Simulation summary

## the reaction HfHCpN* → HfH(Cp)* + N* on Hf/N-terminated HfN(100)
RPBE//rev-vdW-DF2 results
intrinsic activation energy of the surface step, from the adsorbed reactant: 2.58 eV

## tetragonal SnO2 [P42/mnm, No. 136], rutile-type structure, in tension along [110], other stresses relaxed
r²SCAN results
remark: past the first instability in r2SCAN
[001] lateral strain at a longitudinal tensile strain of 10%: -2.7 %
[001] lateral strain at a longitudinal tensile strain of 12.5%: -3.2 %
[001] lateral strain at a longitudinal tensile strain of 15%: -3.5 %
[001] lateral strain at a longitudinal tensile strain of 17.5%: -3.8 %
[001] lateral strain at a longitudinal tensile strain of 20%: -4.0 %